DFT results

HSE06 predicts that orthorhombic Fr3KCl4 (francium potassium chloride) (Cmmm, orthorhombic) has a bulk modulus of 13 GPa.
PET-OMat-S (machine-learned potential) predicts that monoclinic ordered Zr0.5Ti0.5Pt5 (C2/m, monoclinic) has a bulk modulus of 227 GPa.
WC predicts that cubic Sr3PbO4 (strontium lead oxide) (Pm-3m, cubic) has a bulk modulus of 98 GPa.
MACE-MPA-0 (machine-learned potential) predicts that tetragonal intermetallic Ta2V (P4/mmm, tetragonal) has a bulk modulus of 188 GPa.
GGA-PBEsol gives tetragonal intermetallic VCr4Ir5 (P4/mmm, tetragonal) a bulk modulus of 330 GPa.
SevenNet-l3i5 (machine-learned potential) predicts that tetragonal SrAgF4 (strontium silver fluoride) (I4/mcm, tetragonal) has a bulk modulus of 55 GPa.
r²SCAN gives Zn4Al (C2/m) a bulk modulus of 87 GPa.
MACE-MPA-0 (machine-learned potential) predicts that monoclinic Cs3KAg2As2 (cesium potassium silver arsenide) (Pm, monoclinic) has a bulk modulus of 15 GPa.
PET-OMat-S (machine-learned potential) predicts that orthorhombic Li2SrAsH (Cmcm, orthorhombic) has a bulk modulus of 37 GPa.
r²SCAN predicts that orthorhombic OsFeP2 (osmium iron phosphide) (Pmc21, orthorhombic) has a bulk modulus of 228 GPa.
MACE-MPA-0 (machine-learned potential) gives Ir4SiGe (Pmn21) a bulk modulus of 332 GPa.
HSE06 gives tetragonal intermetallic PdPtIn2 (P4/mmm, tetragonal) a bulk modulus of 145 GPa.